Calculated properties

CrMn2Pd (space group Fm-3m) | PBEsol+SOC (remark: doubtful) | magnetic moment per atom: 1.2 μB per atom
AgZn5 (space group F-43m) | SOGGA (remark: doubtful) | energy relative to the P-62m phase: 79.23 meV per atom
Pb2MgHgS4 (space group Pmm2) | DFT (r2SCAN) | calculated band-gap energy: 0.0 eV
LaCrH6 (space group R-3m) | PET-OMat-S (machine-learned potential) | cell volume per atom: 10 Å^3/atom
RbNaPb2Sb2 (space group P3m1) | DFT (PBEsol) (remark: doubtful: the gap is so narrow that the bands may be crossed or inverted) | calculated direct band gap: 0.543 eV
HfZr2Ru4Ge2Si2 (space group Immm) | hybrid DFT (HSE06) | cell volume per atom: 16 Å^3/atom
ScAgNiGa (space group P-3m1) | DFT-LDA (remark: doubtful: it includes the strain energy of another functional's geometry) | energy relative to the P63mc phase: 3.54 meV per atom
Mg2PbZnTe4 (space group Pm), uniaxial strain ∥ [100]: +1.5%, transverse dimensions constant | TPSSh | calculated direct band gap: 2.063 eV | median optical excitation energy: 4.673 eV